{"formula": "cyclo[CH(SiCl)CHCHCHCH] adsorbed on Si-terminated tetragonal MoSi2(112)", "xc": "rev-vdW-DF2", "remark": "the surface itself rearranges", "minimum Si-Si bond length between adsorbate and surface [Å]": 2.35, "shortest Si–Mo bond length between adsorbate and surface [Å]": 2.56, "shortest C–Si bond length between adsorbate and surface [Å]": 1.95, "Cl–Si bond length in the adsorbate [Å]": 2.12, "Si–C bond length in the adsorbate [Å]": 1.93, "largest C-C bond length inside the adsorbate [Å]": 1.56}
{"formula": "SiBrI2 adsorbed on Si-terminated C49-TiSi2(021) (axes a < c < b)", "xc": "rev-vdW-DF2", "remark": "the surface itself rearranges; an adsorbate has partly split; some starts fell apart, so it may be short-lived", "minimum Si-Si bond length between adsorbate and surface [Å]": 2.34, "shortest Si–Ti bond length between adsorbate and surface [Å]": 2.59, "shortest I–Ti bond length between adsorbate and surface [Å]": 2.78, "shortest I–Si bond length between adsorbate and surface [Å]": 2.63, "Br–Si bond length in the adsorbate [Å]": 2.28, "longest intra-adsorbate Si-I bond length [Å]": 3.07}